Calculated properties

Within PBEsol, Ga diffusion along the coincidence interface between Cu (111) and the (0001) face of β-Si$_{3}$N$_{4}$ (9:1 supercell match, relative rotation 0°, with the strain (-0.3% and -0.3%) applied to Si$_{3}$N$_{4}$) (remark: the same calculation in r2SCAN missed its lab check; an idealized interface) is found to have a ΔE$_{sub}$ of Ga relative to the most stable Ga state there of 0.00 eV, a substitutional gallium–copper vacancy pair energy relative to the most stable gallium state there of 0.77 eV and an energy of the Ga interstitial/interstitialcy relative to the lowest-energy Ga configuration there of 0.63 eV.